First-principles data

At the DFT (r2SCAN) level, monoclinic ordered Ge0.5Si2.5N4 in Pm (-2.4% biaxial strain in the (100) plane) (remark: without LO-TO splitting) shows a maximum zone-center phonon frequency (no LO-TO splitting) of 1102 cm^-1.